Computed values

Crystal & Space group & Case & Functional & Result \\
\hline
orthorhombic HfTaSi2 & #47 & - & DFT-LDA & mean atomic volume 15.9 Å3/atom \\
tetragonal ordered Al0.5In0.5N & #115 & - & revPBE & mean atomic volume 13.4 Å3/atom \\
matlockite-type BaFI & P4/nmm & +1.6% uniaxial strain along [100] & HSE06@PBE & computed Eg 4.81 eV \\
trigonal Pd2Ni7Sn3 & #156 & - & PET-OMat-S (machine-learned potential) & C11 240.2 GPa; C12 133.5 GPa; C13 103.3 GPa; C33 240.4 GPa; C44 16.65 GPa \\